Calculated properties

## AlB2-type YB2 (space group P6/mmm), (10-11) surface
DFT (r2SCAN) results
work function: 3.20 eV

## MoCo3 (space group #187)
DFT (r2SCAN) results
largest atomic moment: 1.96 μB
magnetisation: 0.00 T
size of the spin polarisation at Fermi level: 0.00 %
lead of parallel spins over the best other order: -10 meV per magnetic atom